With B2GP-PLYP-D3(BJ)//ωB97X-D3(BJ), we obtain for the gas-phase ion-pair formation e⁻ + Ti(NHMe)(OMe)3 → Ti(NHMe)(OMe)2⁺ + OCH3⁻ + e⁻ (remark: not checked against measurements) a minimum energy thermochemically required for the reaction at 0 K of 8.81 eV.

With ωB97M-V//ωB97X-D3(BJ), we obtain for Cl⁺ fragment ion production via e⁻ + ZrCl(OH)$_2$ → Zr(OH)$_2$ + Cl⁺ + 2e⁻ in the gas phase (remark: not checked against measurements; a ground state's spin is unsure) a minimum energy thermochemically required for the reaction at 0 K of 18.50 eV.